Task: estimate the LC-ωPBE-D3(BJ)/SMD//B3LYP-D4 with no outer waters and a literature proton hydration energy result for H⁺ release from aqueous [Sr(C₂H₃O₂)(H₂O)₈]⁺ with elimination of H₂O to form dissolved [Sr(C₂H₃O₂)(OH)(H₂O)₆] (ligand, in any protonation state: acetate) (remark: the same calculation in ωB97M-V/SMD missed its lab check; the method's mean absolute error on like measurements is 4.1 log units).
Answer: pK_a at 25 °C 16.9

Q: What does ωB97M-V/SMD//B3LYP-D4 with no outer waters and a literature proton hydration energy give for [VO(C₆H₇O₇)(OH)(H₂O)]⁺(aq) = [VO(C₆H₆O₇)(OH)(H₂O)](aq) + H⁺(aq) (ligand, in any protonation state: citrate) (remark: this method missed its lab check; the method's mean absolute error on like measurements is 4.1 log units)?
A: The pK_a at 25 °C is -7.3 and the standard reaction Gibbs energy at 25 °C is -41.6 kJ/mol.